DFT results

Crystal & Space group & Functional & Result \\
\hline
Ba$_{2}$PdSi & R3m & r²SCAN+rVV10 & incompressibility 18 GPa \\
Hf$_{2}$BiP & R3m & r2SCAN meta-GGA & cell volume per atom 21.3 Å3/atom \\
ScHf3Zr2 & P-62m & r2SCAN meta-GGA & cell volume per atom 22.9 Å3/atom \\
Ca(NH$_{3}$)$_{2}$Cl$_{2}$ & Imma & r²SCAN+rVV10 shifted to the HSE06 gap & refractive index n$_{a}$ at 589 nm 1.62; index of refraction along b at a wavelength of 589 nm 1.57; c-axis refractive index at 589 nm 1.61 \\
MgBe$_{2}$Br$_{6}$ & C2/c & r²SCAN+rVV10 & cell volume per atom 26.8 Å3/atom \\
Nb$_{6}$RhPd & Pm$\bar{3}$ & r2SCAN meta-GGA & niobium 4d occupation number per atom 4.2; band center ε_4d − E$_{F}$ of occupied Nb states -2.21 eV; rhodium 4d occupation number per atom 8.1; band center ε_4d − E$_{F}$ of occupied Rh states -3.24 eV; palladium 4d occupation number per atom 9.0; band center ε_4d − E$_{F}$ of occupied Pd states -4.05 eV \\
RhPd$_{3}$As$_{2}$ & Ibam & r2SCAN meta-GGA & Rh 4d partial density of states at the Fermi level per eV per Rh atom 0.53; Pd 4d partial density of states at the Fermi level per eV per Pd atom 0.27; As 4s partial density of states at the Fermi level per eV per As atom 0.064; As 4p partial density of states at the Fermi level per eV per As atom 0.40 \\
La$_{2}$PdGa$_{10}$ & I4/mmm & r2SCAN meta-GGA & La 5d partial density of states at the Fermi level per eV per La atom 0.28; La 4f partial density of states at the Fermi level per eV per La atom 0.11; Pd 4d partial density of states at the Fermi level per eV per Pd atom 0.095; Ga 4s partial density of states at the Fermi level per eV per Ga atom 0.058; Ga 4p partial density of states at the Fermi level per eV per Ga atom 0.15 \\
Ba$_{2}$SrCr$_{2}$O$_{6}$ & I4/mmm & r²SCAN+U & m$_{e}$* 0.84 m_e \\
KTl$_{2}$Sc$_{3}$F$_{12}$ & R$\bar{3}$m & r2SCAN meta-GGA & E$_{f}$ -3.62 eV atom⁻¹ \\
C$_{16}$H$_{6}$O$_{10}$Ti$_{2}$ & I4$_{1}$22 & r²SCAN+rVV10 shifted to the HSE06 gap & absorption threshold for vertical transitions at α = 1 μm⁻¹ 3.44 eV; calculated onset energy in excess of the band gap E$_{g}$ 0.01 eV; absorption threshold for vertical transitions at α = 10 μm⁻¹ 4.11 eV; 589 nm absorption coefficient due to k-conserving transitions 0.00 per μm; photovoltaic efficiency limit of a 0.5 μm film from direct optical transitions 0.9 % \\
Sr$_{2}$InRhO$_{5}$ & Cmc2$_{1}$ & r2SCAN meta-GGA & slope of E$_{g}$ versus pressure -4.9 meV/GPa; calculated band gap volume deformation potential 0.40 eV; bulk modulus (K) 82.6 GPa \\